Simulation summary

[DFT-r2SCAN] GaNi3Zn3 (R-3m): V/N = 12.9 Å³ per atom
[r²SCAN+U+rVV10] Br6MgMnPb (P-31c): lead 6s occupation number per atom = 2.0, lead 6s band centre (filled states only, valence band top at zero) = -6.68 eV, lead 6p occupation number per atom = 1.3, manganese 3d occupation number per atom = 5.2, manganese 3d band centre (filled states only, valence band top at zero) = -3.22 eV, bromine 4p occupation number per atom = 5.6
[r²SCAN+rVV10] PbTe2 (Pa-3): second-order elastic constant C11 = 48.9 GPa, second-order elastic constant C12 = 28.0 GPa, second-order elastic constant C44 = 4.6 GPa
[DFT-r2SCAN] F6GaLiSi (P312): V_zz(Li) = 0.029 ×10²¹ V/m², η_Q(Li) = 0.00, magnitude of C_Q(Li) = 0.028 MHz, position of the highest-frequency peak in the lithium NQR spectrum = 0.014 MHz, V_zz(Ga) = -1.46 ×10²¹ V/m², η_Q(Ga) = 0.00
[DFT-r2SCAN] VAuGa (P4/nmm): NN V–V separation = 2.57 Å, closest V–Ga contact distance = 2.65 Å, closest Au–Ga contact distance = 2.69 Å
[DFT-r2SCAN] Pb2ZrTiO6 (R3): m*_DOS (electrons) = 7.1 m_e, conduction band effective density of states N_c at 300 K = 4.8e+20 cm⁻³, energy separation between the two lowest conduction bands = 0.00 eV, effective mass (holes) = 0.98 m_e, hole DOS mass m_dh = 1.9 m_e, effective density of states in the valence band at 300 K = 6.7e+19 cm⁻³
[r²SCAN+rVV10 shifted to the HSE06 gap] S4N2 (P42nm): calculated E_onset − E_g = 0.20 eV, absorption threshold for vertical transitions at α = 10 μm⁻¹ = 2.42 eV, direct absorption coefficient at 589 nm = 0.00 per μm, maximum theoretical PV efficiency for a 0.5-micrometer-thick absorber (direct absorption only) = 14.6 %
[r²SCAN shifted to the HSE06 gap] BeCrDy3S7 (P63): zero-frequency electronic refractive index = 2.63, optical dielectric constant = 6.94, refractive index n (λ = 589 nm) = 2.95, long-wavelength birefringence = 0.060, birefringence at 589 nm = 0.183, absorption threshold for vertical transitions at α = 1 μm⁻¹ = 2.14 eV
[DFT-HSE06] F5Fr2KOZr (I4mm): calculated smallest direct band-gap energy E_g,dir = 6.23 eV, calculated band gap in the presence of spin-orbit coupling = 6.15 eV, calculated smallest direct gap including spin–orbit coupling (SOC) = 6.19 eV
[DFT-r2SCAN] La4Zn2O (I4/mmm): average La Bader charge = 1.19 e, average Zn Bader charge = -1.65 e, average O Bader charge = -1.46 e
[DFT-HSE06] Ag4F7Zn (C2/m): calculated electronic band gap = 0.00 eV
[r²SCAN+rVV10] TcC4H6S4 (C2/m): energy offset between the first and second valence bands = 0.02 eV